With r2SCAN+rVV10, we obtain for a palladium dopant on a rhodium site in MgZrRh (space group Pnma) (1 in 8) an electronic density of states near the Fermi level (within about 0.4 eV) of 0.575 states/eV per atom.
With SOGGA, we obtain for V3Mn4Si (space group R-3m) an electronic density of states near the Fermi level (within about 0.4 eV) of 0.633 states/eV per atom, a spin polarization around the Fermi energy of -26.41 % and a maximum atom-resolved spin moment of 0.540 Bohr magnetons.
Calculations on CaMg2Rh (space group Cmcm) with r2SCAN yield an electronic density of states near the Fermi level (within about 0.4 eV) of 0.449 states/eV per atom.
With HISS, we obtain for a neutral vacancy on the chlorine sublattice (2-fold site) in Cd3AsCl2Br (space group Pm) (28-atom cell) (remark: doubtful) a calculated largest eigenvalue gap in the neighborhood of the Fermi level of 1.065 eV.
With PBEsol, we obtain for a neutral Mn-on-Co antisite in MnCo3Se4 (space group P-43m) (32-atom cell) an electronic density of states near the Fermi level (within about 0.4 eV) of 0.907 states/eV per atom, a spin polarization around the Fermi energy of -0.61 %, a total spin magnetic moment of the cell of 7.301 Bohr magnetons and a maximum atom-resolved spin moment of 2.258 Bohr magnetons.
Calculations on In8Al4P6SbAs5 (space group Cm) with PBEsol yield a volume of 25 Å3/atom.
Calculations on the (11-20) BaSbAsO6 surface (space group P312) (10.3 Å film) with r2SCAN+rVV10 yield an E_vac − E_CBM of 4.1 eV.
Calculations on a neutral ruthenium-on-lanthanum antisite defect (site 4 of 8) in La4RuGa2 (space group P1) (28-atom cell, from the pure elements) with optB88-vdW (remark: doubtful: it includes the strain energy of another functional's geometry) yield an E_form of 1.4 eV.